Calculated properties

| compound | space group | theory | band gap E_g neglecting spin-orbit coupling (r2SCAN) [eV] |
|---|---|---|---|
| monoclinic Hg2PbCs2Te4 | C2/m | r²SCAN | 0.70 |